DFT results

Calculations on ScCu3Al2O6 in C2/m with PBEsol yield a m<sub>e</sub>* of 0.68 m₀.
Calculations on ZnTiNiO<sub>4</sub> in Imma, No. 74 with PBEsol yield a m<sub>e</sub>* of 1.02 m₀.
Calculations on CsGeI<sub>2</sub>Br in Pmmm, No. 47 (-1.6% biaxial strain in the (001) plane) with SevenNet-0 (machine-learned potential) yield an E<sub>strained</sub> − E<sub>unstrained</sub> of 2.221 meV/atom and a ⟨σ<sub>∥</sub>⟩ (tension positive) of -0.564 GPa.
Calculations on Hf<sub>2</sub>PtNiGe<sub>2</sub> in P-4m2, No. 115 (-1% biaxial strain in the (001) plane) with PBE yield a V/N of 18.0 Å³/atom.
With mBJ, we obtain for YAlGa<sub>2</sub>N<sub>4</sub> in I-4, No. 82 (-1.6% uniaxial strain along [001]) a theoretical minimum direct band gap of 3.711 eV.
Calculations on Ga<sub>3</sub>P<sub>2</sub>N in Cmc2<sub>1</sub>, No. 36 with PBEsol yield a theoretical minimum direct band gap of 1.668 eV.
With GFN1-xTB (tight binding), we obtain for titanium(IV) oxide (TiO<sub>2</sub>) in P3<sub>1</sub>21, No. 152 (+3.6% biaxial strain in the (0001) plane) a theoretical band gap of 3.06 eV. As measured, TiO2 (TiO2(B)) has a band gap of 3.0 eV (n-type).
With r2SCAN, we obtain for Li8IrO6 in R-3 (at 2.5 GPa) a V/N of 8.2 Å³/atom.